First-principles data

With ωB97M-V//ωB97X-D3(BJ), we obtain for the gas-phase release of a singly charged oxygen cation from MoOClI⁺ to form MoClI (remark: not checked against measurements) a dissociation energy at 0 K of 11.19 eV. Calculations on the gas-phase dissociation Ti(vinyl)(OMe)3⁺ → Ti(OMe)3 + C2H3⁺ with ωB97M-V//ωB97X-D3(BJ) (remark: not checked against measurements) yield a dissociation energy at 0 K of 3.02 eV.